Calculated properties

With DFT (PBEsol), we obtain for a (100)-oriented surface of Nb7 Ru1 (space group I4/mmm) (film thickness 6.9 Å) a surface formation energy of 2.57 J m⁻². Calculations on a (001)-oriented surface of Sb5 Sc4 Ti1 (space group I4/mmm) (film thickness 14.4 Å) with WC yield a work function of 4.08 eV. With DFT (PBEsol), we obtain for the neutral point defect V$_\text{Cu}$ (next to 2 Cu, 3 In and 4 Sn) in Cu4 In3 Sn1 (space group Pmm2) (32-atom simulation cell) a D(E) averaged from about 0.4 eV below to about 0.4 eV above E$_{F}$ of 0.326 states/eV per atom. Calculations on the (10-10) surface of Y2ZrZn3 (space group P-3m1) (4.2 Å film) with HSE06 hybrid DFT yield a D(E) averaged from about 0.2 eV below to about 0.2 eV above E$_{F}$ of 0.968 states/eV per atom. With DFT (PBEsol), we obtain for the point defect As$_\text{Ta}$ in TiAl3-type TaPd$_{3}$ (on 1 of 9 sublattice sites) a ΔE$_{sub}$ of 1.16 eV. Calculations on Ni4CuAl3 (space group P4/mmm) with PET-OMat-S (machine-learned potential) yield a G$_{VRH}$ of 49.40 GPa, an E$_{Hill}$ of 134.5 GPa, a C$_{11}$ of 172.4 GPa, a C$_{12}$ of 158.6 GPa, a C$_{13}$ of 149.4 GPa and a C$_{33}$ of 195.8 GPa. With r2SCAN+rVV10, we obtain for the neutral point defect V$_\text{La}$ in Ge2 La1 Rh1 (space group Cmcm) (32-atom simulation cell) a D(E) averaged from about 0.4 eV below to about 0.4 eV above E$_{F}$ of 0.515 states/eV per atom. Calculations on the neutral point defect V$_\text{Se}$ (next to 1 Al) in a sheet of Al1 In1 Se3 (45-atom simulation cell) with BLYP (remark: doubtful) yield a CBM depth below vacuum of 4.45 eV. With DFT (PBEsol), we obtain for a (110)-oriented surface of Al2 Co1 Fe1 (space group Fm$\bar{3}$m) (film thickness 4.0 Å) a computed band gap of 0.00 eV. Calculations on Pt1 Ru1 Sc1 Sn1 (space group I$\bar{4}$m2) with DFT (PBEsol) (remark: without LO-TO splitting) yield a highest-frequency Γ mode without LO–TO splitting of 264 cm^-1. With DFT (PBEsol), we obtain for C4 Cr1 V5 (space group Cm) a cell volume per atom of 9.5 Å³/atom. Calculations on Pd1 Pt1 Si2 (space group Pmn2$_{1}$) with AM05 (remark: doubtful: it includes the strain energy of another functional's geometry) yield an alloy formation enthalpy from the Pnma parent compounds PtSi and PdSi of -9.972 meV/atom. Calculations on Zr substituting for Pd in L12 FePd3 (space group Pm-3m) (1 in 24) with HSE06 hybrid DFT yield a D(E) averaged from about 0.4 eV below to about 0.4 eV above E$_{F}$ of 0.386 states/eV per atom, a spin polarisation near the Fermi level of -24.84 %, a total magnetization of the cell of 33.2 μB and a largest local spin magnetic moment μ$_{spin}$ of 3.868 μB. With PET-MAD-S 1.6 (machine-learned potential), we obtain for Mo3 Se5 Te3 V1 (space group Pm) (remark: doubtful: it includes the strain energy of another functional's geometry) a formation enthalpy of -0.59 eV atom⁻¹. With HISS, we obtain for CsRbMg2Bi2 (space group P4mm) a computed largest gap near E$_{F}$ of 1.156 eV and a computed energy gap between occupied and unoccupied states of 1.156 eV. Calculations on the point defect Al$_\text{Pt}$ in Cr3Si-type V$_{3}$Pt (dopant: Al, 12.5%) with r2SCAN meta-GGA yield a lattice parameter along the a axis of 4.780 angstrom, an avg. dopant–NN distance (12 neighbors) of 2.639 angstrom and a volume change per atom of -0.184 %. With HSE06 hybrid DFT, we obtain for As substituting for Se (site 5 of 6) in Cd2Zn2Se3Te (space group Pm) (1 in 12) (remark: doubtful: a missing or small moment may come from starting with too little spin, or none) a computed largest gap near E$_{F}$ of 0.834 eV, a total magnetization of the cell of 0.000 μB and a largest local spin magnetic moment μ$_{spin}$ of 0.000 μB. With r2SCAN meta-GGA, we obtain for the neutral point defect Ru$_\text{Cr}$ in Cr1 N2 Nb2 Ru1 (space group P4mm) (24-atom simulation cell) a D(E) averaged from about 0.4 eV below to about 0.4 eV above E$_{F}$ of 0.625 states/eV per atom. Calculations on the point defect Ta$_\text{Ca}$ (next to 6 Ge) in Ca1 Ge1 In1 (space group P6$_{3}$/mmc) (dopant: Ta, 6.25%) with r2SCAN meta-GGA yield a D(E) averaged from about 0.4 eV below to about 0.4 eV above E$_{F}$ of 0.277 states/eV per atom. With r2SCAN+SOC, we obtain for La4Ru4SnGeSi2 (space group I4mm) a D(E) averaged from about 0.4 eV below to about 0.4 eV above E$_{F}$ of 0.679 states/eV per atom and an alloy formation enthalpy from the P4mm parent compounds La$_{2}$Ru$_{2}$GeSi and La$_{2}$Ru$_{2}$SnSi of 8.243 meV/atom. Calculations on the point defect Mn$_\text{Mg}$ in Cu5 Mg1 (space group P6/mmm) (on 1 of 6 sublattice sites) with AM05 yield a D(E) averaged from about 0.4 eV below to about 0.4 eV above E$_{F}$ of 0.346 states/eV per atom, a spin polarisation near the Fermi level of -8.27 %, a total magnetization of the cell of 4.329 μB and a largest local spin magnetic moment μ$_{spin}$ of 4.182 μB. With HSE06 hybrid DFT, we obtain for Al1 Au6 La2 (space group P$\bar{3}$m1) a computed band gap of 0.00 eV. With r2SCAN+rVV10, we obtain for a (100)-oriented surface of Cd1 Hg2 O6 Se1 (space group P$\bar{1}$) (film thickness 11.9 Å) a surface formation energy of 0.91 J m⁻². Calculations on a (101)-oriented surface of Ba5 In4 Mg4 (space group C2/m) (film thickness 4.7 Å) with AM05 yield a D(E) averaged from about 0.2 eV below to about 0.2 eV above E$_{F}$ of 0.892 states/eV per atom. With HSE06 hybrid DFT, we obtain for the neutral point defect Zr$_\text{Ir}$ in Ir1 N1 Zr3 (space group Cmcm) (30-atom supercell, referenced to the pure elements) (remark: doubtful: it includes the strain energy of another functional's geometry) a defect formation energy of 3.50 eV. Calculations on O6 Sc1 Ta1 Zr1 (space group P4$_{2}$nm) with DFT (PBEsol) yield a CBM effective mass of 1.37 m_0. With DFT (PBEsol), we obtain for a (11$\bar{2}$0)-oriented surface of Cu1 Ni1 Si1 Sr1 (space group R3m) (film thickness 10.1 Å) a surface formation energy of 1.30 J m⁻². Calculations on ordered Sc$_{0.375}$In$_{0.25}$Al$_{0.375}$N (space group R3m) with DFT (PBEsol) yield a C$_{13}$ of 97.26 GPa, a C$_{33}$ of 463.4 GPa, a C$_{44}$ of 126.8 GPa and a Poisson's ratio from the Hill-averaged bulk and shear moduli of 0.241. With DFT-LDA, we obtain for a slab cut parallel to the (001) plane of Ba3 Cu1 Pd3 (~15 Å thick, indexed on the ordered crystal's axes, outermost Pd replaced by Pt) a D(E) averaged from about 0.2 eV below to about 0.2 eV above E$_{F}$ of 0.317 states/eV per atom. With r2SCAN+rVV10, we obtain for Ti substituting for Ge in hexagonal GeSb4Te7 (space group P-3m1) (1 in 4) (remark: doubtful) a ΔE$_{sub}$ of -1.00 eV. With HSE06 hybrid DFT, we obtain for a (11$\bar{2}$0)-oriented surface of ordered Ba$_{0.5}$Sr$_{0.5}$Cl$_{2}$ (space group R$\bar{3}$m) (film thickness 5.0 Å) an average nearest-neighbor distance of 2.929 angstrom, a film thickness (nucleus to nucleus) of 2.927 angstrom and a closest atom–atom distance of 2.871 angstrom. With PBEsol+DMFT, we obtain for the point defect Ni$_\text{Mn}$ in manganese aluminum (space group Pm$\bar{3}$m) (on 1 of 16 sublattice sites) a largest long-lived d-shell local moment in the paramagnetic state of 2.732 μB and a largest instantaneous d-shell magnetic moment of 3.069 μB.